Calculated properties

## amorphous indium-gallium oxide (1:5 In:Ga), O atom (neighbours Ga at 1.86 Å (which has 4 O), Ga at 1.87 Å (4 O), Ga at 1.89 Å (4 O)), no defects, quench #5, broadening = 1 eV, energy calibrated to expt. ZnO peak
r2SCAN with a full core hole results
remark: such values missed their lab check; a learned potential made the glass
photon energy at which the O K-edge absorption cross section first reaches 0.25 Mb: 533.20 eV
normalized first moment of the O K-edge XAS spectrum over 528–548 eV: 539.01 eV
O K-edge XAS peak position (1st of 4 peaks): 534.6 eV
O K-edge XAS peak position (peak 2 of 4): 537.3 eV
energy position of peak 3 of 4 in the O K-edge absorption spectrum: 540.1 eV
photon energy of the 4th of 4 absorption maxima at the oxygen K edge: 546.5 eV